Computed values

1. CH3NH* → CH2NH* + H* on Co/Si-terminated CoSi(100): rev-vdW-DF2 C-H distance in the transition state (breaking bond) 1.69 Å, magnitude of the transition state's imaginary frequency (rigid slab) 684 cm-1, net Bader charge on the adsorbate in the transition state -0.57 e, zero-point correction to the forward barrier -0.14 eV
2. *CH2C(C)C(CH)CH2 → *CH2C(C)C(C)CH2 + *H over Ru(10-15): rev-vdW-DF2 C-H distance in the transition state (breaking bond) 1.62 Å, magnitude of the transition state's imaginary frequency (rigid slab) 810 cm-1, net Bader charge on the adsorbate in the transition state -1.27 e, zero-point correction to the forward barrier -0.12 eV
3. the reaction CH3NC* + O* → CH2NC* + OH* on Co(0001): rev-vdW-DF2 C-H distance in the transition state (breaking bond) 1.51 Å, H-O distance in the transition state (forming bond) 1.14 Å, magnitude of the transition state's imaginary frequency (rigid slab) 1125 cm-1, net Bader charge on the adsorbate in the transition state -1.26 e, zero-point correction to the forward barrier -0.13 eV
4. *CH2CHC(O)CHCHCHC → *CH2CHC(O)CHCCHC + *H over Ni(111): rev-vdW-DF2 C-H distance in the transition state (breaking bond) 1.69 Å, magnitude of the transition state's imaginary frequency (rigid slab) 874 cm-1, net Bader charge on the adsorbate in the transition state -1.31 e, zero-point correction to the forward barrier -0.17 eV
5. *CH2CH(CH2)OH → *CH2C(CH2)OH + *H over Ir(111): rev-vdW-DF2 C-H distance in the transition state (breaking bond) 1.59 Å, magnitude of the transition state's imaginary frequency (rigid slab) 595 cm-1, net Bader charge on the adsorbate in the transition state -0.05 e, zero-point correction to the forward barrier -0.17 eV
6. the reaction CH2CHCH* → CHCHCH* + H* on Si-terminated TaSi2(10-12): rev-vdW-DF2 C-H distance in the transition state (breaking bond) 1.41 Å, magnitude of the transition state's imaginary frequency (rigid slab) 775 cm-1, net Bader charge on the adsorbate in the transition state -1.71 e, zero-point correction to the forward barrier -0.13 eV
7. the reaction Ru(dmbd)* → Ru(CH3C(CH2)C(CH2)CH2)* + H* on Al-terminated RuAl(100), dmbd: 2,3-dimethylbutadiene: rev-vdW-DF2 (remark: the barrier may be too low, as DFT didn't follow the whole path) C-H distance in the transition state (breaking bond) 1.58 Å, magnitude of the transition state's imaginary frequency (rigid slab) 857 cm-1, net Bader charge on the adsorbate in the transition state -1.79 e, zero-point correction to the forward barrier -0.15 eV
8. elementary step CH3NCH2* + O* → CH3NCH* + OH* on Mo(111): rev-vdW-DF2 C-H distance in the transition state (breaking bond) 1.48 Å, H-O distance in the transition state (forming bond) 1.26 Å, magnitude of the transition state's imaginary frequency (rigid slab) 1519 cm-1, net Bader charge on the adsorbate in the transition state -1.64 e, zero-point correction to the forward barrier -0.14 eV
9. the reaction ZrCp2* → Zr(cyclo[CCHCHCHCH])(Cp)* + H* on Si-terminated ZrSi2(021) (axes c < a < b): rev-vdW-DF2 C-H distance in the transition state (breaking bond) 1.89 Å, magnitude of the transition state's imaginary frequency (rigid slab) 391 cm-1, net Bader charge on the adsorbate in the transition state -0.33 e, zero-point correction to the forward barrier -0.16 eV
10. the reaction acac* → CH3C(O)CC(CH3)O* + H* on Al/Rh-terminated RhAl(110), acac: acetylacetonate: rev-vdW-DF2 C-H distance in the transition state (breaking bond) 1.57 Å, magnitude of the transition state's imaginary frequency (rigid slab) 894 cm-1, net Bader charge on the adsorbate in the transition state -1.19 e, zero-point correction to the forward barrier -0.13 eV
11. CH3N* → CH2N* + H* on the Si-terminated NbSi2(10-12) surface: rev-vdW-DF2 (remark: the surface itself rearranges) C-H distance in the transition state (breaking bond) 1.66 Å, magnitude of the transition state's imaginary frequency (rigid slab) 858 cm-1, net Bader charge on the adsorbate in the transition state -1.48 e, zero-point correction to the forward barrier -0.18 eV
12. *CH3NC(CH3)NCH2O → *CH3NC(CH3)NCHO + *H over Cu(111): rev-vdW-DF2 C-H distance in the transition state (breaking bond) 1.58 Å, magnitude of the transition state's imaginary frequency (rigid slab) 858 cm-1, net Bader charge on the adsorbate in the transition state -0.88 e, zero-point correction to the forward barrier -0.16 eV
13. *Rh(C2H5)Cl2 → *Rh(C2H4)Cl2 + *H over Rh(111): rev-vdW-DF2 C-H distance in the transition state (breaking bond) 1.52 Å, magnitude of the transition state's imaginary frequency (rigid slab) 928 cm-1, net Bader charge on the adsorbate in the transition state -0.51 e, zero-point correction to the forward barrier -0.17 eV
14. the reaction CH2C* → CHC* + H* on Al-terminated Al3Ta(110): rev-vdW-DF2 C-H distance in the transition state (breaking bond) 1.86 Å, magnitude of the transition state's imaginary frequency (rigid slab) 720 cm-1, net Bader charge on the adsorbate in the transition state -2.40 e, zero-point correction to the forward barrier -0.18 eV
15. hydrogen transfer from CH3C* to the Sc/Si-terminated ScSi(010) surface (c < a < b axis convention) to give CH2C* and H*: rev-vdW-DF2 C-H distance in the transition state (breaking bond) 1.95 Å, magnitude of the transition state's imaginary frequency (rigid slab) 543 cm-1, net Bader charge on the adsorbate in the transition state -1.89 e, zero-point correction to the forward barrier -0.18 eV
16. CH2CCHCC* → CHCCHCC* + H* on Al/Ni-terminated NiAl(110): rev-vdW-DF2 C-H distance in the transition state (breaking bond) 1.80 Å, magnitude of the transition state's imaginary frequency (rigid slab) 686 cm-1, net Bader charge on the adsorbate in the transition state -2.59 e, zero-point correction to the forward barrier -0.18 eV
17. the reaction CH3* → CH2* + H* on Ni/Si-terminated NiSi(010) (axes b < a < c): rev-vdW-DF2 C-H distance in the transition state (breaking bond) 1.67 Å, magnitude of the transition state's imaginary frequency (rigid slab) 908 cm-1, net Bader charge on the adsorbate in the transition state -0.84 e, zero-point correction to the forward barrier -0.15 eV
18. C2H6* ⟶ C2H5* + H* at the Si-terminated (011) facet of IrSi (lattice constants b < a < c): rev-vdW-DF2 C-H distance in the transition state (breaking bond) 1.42 Å, magnitude of the transition state's imaginary frequency (rigid slab) 1162 cm-1, net Bader charge on the adsorbate in the transition state -0.25 e, zero-point correction to the forward barrier -0.13 eV
19. reaction (MeCp)* → cyclo[C(CH2)CHCHCHCH]* + H* on Si-terminated PtSi(011) (axes b < a < c): rev-vdW-DF2 (remark: the barrier may be too low, as DFT didn't follow the whole path) C-H distance in the transition state (breaking bond) 1.79 Å, magnitude of the transition state's imaginary frequency (rigid slab) 351 cm-1, net Bader charge on the adsorbate in the transition state -0.79 e, zero-point correction to the forward barrier -0.12 eV
20. *CH3CH2O → *CH3CHO + *H over W(110): rev-vdW-DF2 C-H distance in the transition state (breaking bond) 1.55 Å, magnitude of the transition state's imaginary frequency (rigid slab) 981 cm-1, net Bader charge on the adsorbate in the transition state -0.81 e, zero-point correction to the forward barrier -0.19 eV
21. reaction C6H6* → cyclo[CCHCHCHCHCH]* + H* on Si-terminated hexagonal MoSi2(10-11): rev-vdW-DF2 C-H distance in the transition state (breaking bond) 1.33 Å, magnitude of the transition state's imaginary frequency (rigid slab) 556 cm-1, net Bader charge on the adsorbate in the transition state -0.52 e, zero-point correction to the forward barrier -0.19 eV